Calculated properties

We ran r2SCAN+rVV10 on β-K2SO4-type cesium tetrachlorozincate and found that its field gradient Vzz (Zn) is 0.78 ×10²¹ V/m², its field gradient's asymmetry (Zn) is 0.11, its quadrupole coupling size (Zn) is 2.30 MHz and its highest NQR line (Zn) is 0.688 MHz. We ran r2SCAN on SrMg3Zn2 [P6/mmm, no. 191] and found that its field gradient Vzz (Zn) is -2.98 ×10²¹ V/m², its field gradient's asymmetry (Zn) is 0.75, its quadrupole coupling size (Zn) is 8.80 MHz and its highest NQR line (Zn) is 2.43 MHz. We ran r2SCAN+rVV10 on BaZn2Bi2 [Pnma, no. 62] and found that its field gradient Vzz (Ba) is 2.79 ×10²¹ V/m², its field gradient's asymmetry (Ba) is 0.51, its quadrupole coupling size (Ba) is 15.9 MHz and its highest NQR line (Ba) is 8.30 MHz. When GdB6 [Pm-3m] is calculated with r2SCAN, the field gradient Vzz (B) is -1.16 ×10²¹ V/m², the field gradient's asymmetry (B) is 0.00, the quadrupole coupling size (B) is 1.14 MHz and the highest NQR line (B) is 0.570 MHz. When Ca2Ga3Al [Fmmm, no. 69] is calculated with r2SCAN, the field gradient Vzz (Al) is 2.18 ×10²¹ V/m², the field gradient's asymmetry (Al) is 0.06, the quadrupole coupling size (Al) is 7.73 MHz and the highest NQR line (Al) is 2.32 MHz. We ran r2SCAN on CaMgNi [Pnma] and found that its field gradient Vzz (Ca) is 1.30 ×10²¹ V/m², its field gradient's asymmetry (Ca) is 0.09, its quadrupole coupling size (Ca) is 1.29 MHz, its highest NQR line (Ca) is 0.275 MHz, its field gradient Vzz (Mg) is -0.41 ×10²¹ V/m² and its field gradient's asymmetry (Mg) is 0.25. When Li2InAlTe4 [I-4] is calculated with r2SCAN+rVV10, the field gradient Vzz (In) is -0.04 ×10²¹ V/m², the field gradient's asymmetry (In) is 0.00, the quadrupole coupling size (In) is 0.743 MHz, the highest NQR line (In) is 0.124 MHz, the field gradient Vzz (Al) is 0.23 ×10²¹ V/m² and the field gradient's asymmetry (Al) is 0.00. When Fr2AgInCl6 [Fm-3m] is calculated with r2SCAN+rVV10, the field gradient Vzz (Fr) is 0.00 ×10²¹ V/m², the field gradient Vzz (Ag) is 0.00 ×10²¹ V/m², the field gradient Vzz (In) is 0.00 ×10²¹ V/m², the field gradient Vzz (Cl) is 14.4 ×10²¹ V/m², the field gradient's asymmetry (Cl) is 0.00 and the quadrupole coupling size (Cl) is 28.4 MHz. We ran r2SCAN on MnTa4Se8 [F-43m, no. 216] and found that its field gradient Vzz (Mn) is 0.009 ×10²¹ V/m², its field gradient's asymmetry (Mn) is 0.00, its quadrupole coupling size (Mn) is 0.074 MHz, its highest NQR line (Mn) is 0.022 MHz, its field gradient Vzz (Ta) is 2.26 ×10²¹ V/m² and its field gradient's asymmetry (Ta) is 0.01. We ran r2SCAN on BaSrPt2 [P-6m2, no. 187] and found that its field gradient Vzz (Ba) is 10.8 ×10²¹ V/m², its field gradient's asymmetry (Ba) is 0.00, its quadrupole coupling size (Ba) is 61.9 MHz, its highest NQR line (Ba) is 30.9 MHz, its field gradient Vzz (Sr) is 6.61 ×10²¹ V/m² and its field gradient's asymmetry (Sr) is 0.00. When Ba4PdP [P2/m, no. 10] is calculated with r2SCAN+rVV10, the field gradient Vzz (P) is 0.67 ×10²¹ V/m² and the field gradient's asymmetry (P) is 0.87. When Bi4MnTe7 [C2/m, no. 12] is calculated with r2SCAN+rVV10, the field gradient Vzz (Mn) is -4.30 ×10²¹ V/m², the field gradient's asymmetry (Mn) is 0.05, the quadrupole coupling size (Mn) is 34.3 MHz and the highest NQR line (Mn) is 10.3 MHz. We ran r2SCAN on YScSe3 [Cmcm, no. 63] and found that its field gradient Vzz (Y) is 4.25 ×10²¹ V/m², its field gradient's asymmetry (Y) is 0.97, its field gradient Vzz (Sc) is -1.43 ×10²¹ V/m², its field gradient's asymmetry (Sc) is 0.11, its quadrupole coupling size (Sc) is 7.58 MHz and its highest NQR line (Sc) is 1.62 MHz. We ran r2SCAN on ScMg2Cu3 [P4/mmm] and found that its field gradient Vzz (Sc) is -0.43 ×10²¹ V/m², its field gradient's asymmetry (Sc) is 0.00, its quadrupole coupling size (Sc) is 2.28 MHz, its highest NQR line (Sc) is 0.489 MHz, its field gradient Vzz (Mg) is -0.19 ×10²¹ V/m² and its field gradient's asymmetry (Mg) is 0.00. We ran r2SCAN on orthorhombic Ti3Sn and found that its field gradient Vzz (Sn) is 2.86 ×10²¹ V/m² and its field gradient's asymmetry (Sn) is 0.01. We ran r2SCAN on TaNb2Au [P4mm] and found that its field gradient Vzz (Ta) is 9.15 ×10²¹ V/m², its field gradient's asymmetry (Ta) is 0.00, its quadrupole coupling size (Ta) is 701 MHz and its highest NQR line (Ta) is 150 MHz.